Calculated properties

r2SCAN and HSE06 gives Ag2MgZr2F14 (C2/m) a highest infrared-active longitudinal optical mode frequency of 677 cm^-1.
r2SCAN+U and HSE06 predicts that apatite-type Ba5Mn3O12F has a highest infrared-active longitudinal optical mode frequency of 853 cm^-1.